Computed values

GaAlNAs (P3m1, No. 156) by PBEsol → DOS near EF (about ±0.2 eV) 0.146 states/eV per atom
ErP (Fm-3m), +1.2% biaxial strain in the (110) plane by WC (remark: not the ground state; doubtful: the run may have ended in a false, metastable or unconverged electronic or spin state) → DOS near EF (about ±0.2 eV) 8.418 states/eV per atom, ⟨vF⟩ 0.355 10⁵ m/s, spin polarisation in the vicinity of the Fermi level -95.91 %, max. atomic spin moment ms 2.672 μ_B; vs measured: unstrained ErP (Fm-3m): ordered moment 5.7 μB (for Er)
AuAl8 (I4/mmm, No. 139), +0.75% (100) biaxial strain by r2SCAN → DOS near EF (about ±0.2 eV) 0.309 states/eV per atom, strain energy 1.050 meV/atom, average in-plane stress (σxx + σyy)/2 (tensile > 0) 1.400 GPa
Mo2AlN (P6_3/mmc, No. 194), using the Mo2CrN cell parameters by HSE06 → DOS near EF (about ±0.2 eV) 0.419 states/eV per atom
Co3CuNi4 (Cm, No. 8), +3% biaxial strain parallel to (001), zero out-of-plane strain by HSE06 (remark: doubtful: the cells may be in different spin or electronic states, so their differences needn't come from the stated change) → DOS near EF (about ±0.2 eV) 0.254 states/eV per atom, spin polarisation in the vicinity of the Fermi level -15.20 %, max. atomic spin moment ms 2.225 μ_B
PdAg2F5 (C2/m, No. 12) by vdW-DF3-opt2 → DOS near EF (about ±0.2 eV) 0.173 states/eV per atom
Hf2Sc4CuAu (Pmmm), +4.5% shear strain between [010] and [001] by PBEsol → DOS near EF (about ±0.2 eV) 1.030 states/eV per atom, strain energy 7.926 meV/atom, shear component of the stress tensor 2.777 GPa
Al5Sn3 (P4/mmm) by r2SCAN → DOS near EF (about ±0.2 eV) 0.413 states/eV per atom
V2CoAl (Immm, No. 71) by r2SCAN → DOS near EF (about ±0.2 eV) 0.576 states/eV per atom, ⟨vF⟩ 3.001 10⁵ m/s
AuGeSb (F-43m, No. 216), +2% strain applied along the [110] axis by r2SCAN → DOS near EF (about ±0.2 eV) 0.255 states/eV per atom, ⟨vF⟩ 7.618 10⁵ m/s, strain energy 0.933 meV/atom, uniaxial tensile stress (negative in compression) 0.731 GPa
Ca2MgNi4Al3 (P-4m2, No. 115) by r2SCAN-L → DOS near EF (about ±0.2 eV) 0.579 states/eV per atom
BiSbP2Te6 (Cm, No. 8), -3% (100) biaxial strain by vdW-DF3-opt1 → DOS near EF (about ±0.2 eV) 0.060 states/eV per atom, strain energy 12.15 meV/atom, average in-plane stress (σxx + σyy)/2 (tensile > 0) -2.167 GPa
UAsSe (I4/mmm, No. 139) by r2SCAN → DOS near EF (about ±0.2 eV) 0.766 states/eV per atom, spin polarisation in the vicinity of the Fermi level 82.54 %, Voigt–Reuss–Hill shear modulus 51.35 GPa, VRH-averaged elastic modulus E 127.9 GPa, elastic stiffness coefficient c11 157.7 GPa, elastic stiffness coefficient c12 55.35 GPa
ErAuCu4 (F-43m, No. 216) by HSE06 → DOS near EF (about ±0.2 eV) 1.309 states/eV per atom, spin polarisation in the vicinity of the Fermi level -71.58 %, max. atomic spin moment ms 2.937 μ_B
FeIrAs (P-62m), on the lattice of FeCoAs by PBEsol+SOC → DOS near EF (about ±0.2 eV) 0.330 states/eV per atom, max. atomic spin moment ms 1.965 μ_B, largest absolute orbital contribution to an atom's magnetic moment 0.013 μ_B
V2WRu3Si3 (Amm2, No. 38) by OFR2 (remark: doubtful: the average over energy may be far from the value at the Fermi level itself, and can even change the other way) → DOS near EF (about ±0.2 eV) 0.932 states/eV per atom
Pt3Al (Pm-3m), -0.8% biaxial strain in the (110) plane by vdW-DF3-opt2 → DOS near EF (about ±0.2 eV) 0.678 states/eV per atom, ⟨vF⟩ 3.902 10⁵ m/s, strain energy 2.533 meV/atom, average in-plane stress (σxx + σyy)/2 (tensile > 0) -3.229 GPa
TiCo5Pt4 (P4/mmm), on the lattice of TiCo5Al4 by PBEsol → DOS near EF (about ±0.2 eV) 1.532 states/eV per atom, spin polarisation in the vicinity of the Fermi level -56.05 %, max. atomic spin moment ms 1.607 μ_B
BaPd2Si (Pmmn) by PBEsol → DOS near EF (about ±0.2 eV) 0.414 states/eV per atom
Sc3Au2Al4 (C2/m, No. 12) by r2SCAN+SOC → DOS near EF (about ±0.2 eV) 0.560 states/eV per atom
LaPd5Al4 (P4/mmm) by HSE03 → DOS near EF (about ±0.2 eV) 0.317 states/eV per atom
YScAu2Ge2 (P3m1, No. 156) by PBEsol (remark: doubtful: the average over energy may be far from the value at the Fermi level itself, and can even change the other way) → DOS near EF (about ±0.2 eV) 0.282 states/eV per atom
CaTl2Bi2 (P6_3/mmc, No. 194) by r2SCAN-L → DOS near EF (about ±0.2 eV) 0.260 states/eV per atom
ordered AlP0.2As0.8 (R-3m, No. 166) by r2SCAN+D3(BJ) → DOS near EF (about ±0.2 eV) 0.316 states/eV per atom